First-principles data

When monoclinic TiHf2NbO8 (space group P2, no. 3) is calculated with PBE (remark: doubtful: the average over energy may be far from the value at the Fermi level itself, and can even change the other way), the density of states within about 0.4 eV of the Fermi energy is 0.318 states/eV per atom and the near-EF spin polarization is 60.07 %.

When tetragonal GeAl2HfO6 (space group P4/mmm, no. 123) is calculated with MACE-MPA-0 (machine-learned potential), the formation enthalpy is -2.5 eV/atom.

When hexagonal W2Mn3Si (space group P63/mmc, no. 194) is calculated with PBEsol, the density of states within about 0.4 eV of the Fermi energy is 1.076 states/eV per atom, the near-EF spin polarization is 31.48 % and the largest local magnetic moment (spin contribution) is 1.219 μ_B.

When monoclinic Mn2PBr (space group Cm, no. 8) is calculated with r2SCAN, the theoretical band-gap energy is 0.0 eV.

When trigonal In2GaAs2Sb (space group P-3m1, no. 164) (-2.4% equibiaxial strain in (0001)) is calculated with MACE-MPA-0 (machine-learned potential), the average volume per atom is 23 A^3/atom.

When orthorhombic YReOs2Si2 (space group Cmmm, no. 65) is calculated with PBE, the density of states within about 0.2 eV of the Fermi energy is 0.718 states/eV per atom.

We ran LDA on YInGa2O6 (space group R3) and found that its average volume per atom is 11 A^3/atom.

When tetragonal V2AsPO8 (space group I-4, no. 82) is calculated with LDA+U, the largest local magnetic moment (spin contribution) is 1.827 μ_B.